Formula  Space group  Case  Functional  Result
trigonal ordered Ga₀.₅Al₀.₅BN₂  P3m1, no. 156  (0001) biaxial strain, ε = +0.75%  MACE-MPA-0 (machine-learned potential)  energy relative to the unstrained cell 1.564 meV/atom; mean in-plane stress, positive in tension 3.949 GPa
SiGe  Cm  +3% uniaxial strain along [100], other dimensions held  GFN1-xTB (tight binding)  energy relative to the unstrained cell 7.958 meV/atom; uniaxial stress, positive in tension 3.545 GPa
geikielite (MgTiO3)  R-3  -1% biaxial strain in the (0001) plane  PBE  energy relative to the unstrained cell 2.810 meV/atom; mean in-plane stress, positive in tension -4.028 GPa
trigonal ordered HgS₀.₅Te₀.₅  P3m1, no. 156  (0001) in-plane biaxial strain of +2%, no out-of-plane cell relaxation  PET-MAD-S 1.6 (machine-learned potential)  energy relative to the unstrained cell 6.913 meV/atom; mean in-plane stress, positive in tension 1.723 GPa
tetragonal perovskite KNbO₃  -  uniaxial ε_[100] = +2.4%, ε_⊥ = 0  PBEsol  energy relative to the unstrained cell 7.822 meV/atom; uniaxial stress, positive in tension 8.289 GPa
CuAlPBr  -  sheet, -0.5% biaxial strain in its plane  LDA  energy relative to the unstrained cell 0.254 meV/atom; mean in-plane stress, positive in tension -0.265 N/m
ordered HfTe₁.₅S₁.₅  -  atomically thin sheet, in-plane ε_xx = ε_yy = +3%  PET-MAD-S 1.6 (machine-learned potential)  energy relative to the unstrained cell 8.283 meV/atom; mean in-plane stress, positive in tension 1.463 N/m
monoclinic ordered Sn₀.₅Si₀.₅O₂  P2, no. 3  (100) biaxial strain, ε = +1.6%  MACE-MPA-0 (machine-learned potential)  energy relative to the unstrained cell 1.458 meV/atom; mean in-plane stress, positive in tension 0.994 GPa
orthorhombic ordered Ga₀.₂Al₀.₈As  Imm2, no. 44  uniaxial strain ε = -0.5% along [001]  PET-MAD-S 1.6+D3(BJ) (machine-learned potential)  energy relative to the unstrained cell 0.126 meV/atom; uniaxial stress, positive in tension -0.351 GPa
tetragonal ordered InP₀.₅As₀.₅  P4̄m2, no. 115  uniaxial strain ε = -2% along [001]  GFN1-xTB (tight binding)  energy relative to the unstrained cell 1.195 meV/atom; uniaxial stress, positive in tension -0.695 GPa
orthorhombic ordered CdSe₀.₅Te₀.₅  Pmn2₁, no. 31  +2.25% [001]/[100] shear strain  Stillinger-Weber (force field)  energy relative to the unstrained cell 1.085 meV/atom; shear stress 0.508 GPa
Sc₂SeTe₂  -  atomically thin sheet, uniaxially strained in-plane by +3%, normal to a shortest lattice vector  PET-MAD-S 1.6 (machine-learned potential)  energy relative to the unstrained cell 5.544 meV/atom; uniaxial stress, positive in tension 2.020 N/m
InAlSb2  P-4m2  -2.25% biaxial strain in the (001) plane  RPBE+D3  energy relative to the unstrained cell 7.196 meV/atom; mean in-plane stress, positive in tension -1.604 GPa
tetragonal ordered Zr₀.₅Hf₀.₅O₂  P4̄m2, no. 115  (001) biaxial strain, ε = +1%  PET-OMat-S (machine-learned potential)  energy relative to the unstrained cell 3.869 meV/atom; mean in-plane stress, positive in tension 5.352 GPa
tetragonal NbOCl₃  P4̄2₁m, no. 113  uniaxial strain ε = +1.2% along [100]  PET-OMat-S+D3(BJ) (machine-learned potential)  energy relative to the unstrained cell 0.116 meV/atom; uniaxial stress, positive in tension 0.121 GPa
monoclinic ordered PtNiGe₀.₅Si₁.₅  Pm, no. 6  (001) biaxial strain, ε = -0.8%  PET-OMat-S (machine-learned potential)  energy relative to the unstrained cell 1.306 meV/atom; mean in-plane stress, positive in tension -1.849 GPa